Computed values

silver tellurate (Ag₂TeO₄) [Cmmm, #65] by r2SCAN meta-GGA => net magnetic moment μ 0.00 μ_B/atom
Fe₅Co₃ [R3̄m, #166] by r2SCAN meta-GGA => net magnetic moment μ 2.39 μ_B/atom
LaPtAl [I4₁md, #109] by r2SCAN meta-GGA => net magnetic moment μ 0.00 μ_B/atom
KCuMnSe₂ [Cccm, #66] by r2SCAN+rVV10 => net magnetic moment μ 0.00 μ_B/atom
TlAgI₂ [I4/mcm, #140] by HSE06+D3 => net magnetic moment μ 0.00 μ_B/atom
KCuAs [P6₃/mmc, #194] by r2SCAN meta-GGA => net magnetic moment μ 0.06 μ_B/atom
CsMn₄AsSe₃ [Amm2, #38] by r2SCAN+rVV10 => net magnetic moment μ 0.00 μ_B/atom
Na₂ThSnSe₄ [P2/m, #10] by r2SCAN+rVV10 => net magnetic moment μ 0.00 μ_B/atom
CaLa2As2I2 [R-3m] by DFT (PBE) => net magnetic moment μ 0.00 μ_B/atom
MgCl2 [Pbcn] by vdW-DF-cx => net magnetic moment μ 0.00 μ_B/atom
V₃O₄F₂ [Pmn2₁, #31] by r2SCAN+U => net magnetic moment μ 0.56 μ_B/atom
Li2HfTeO6 [R3] by r2SCAN+rVV10 => net magnetic moment μ 0.00 μ_B/atom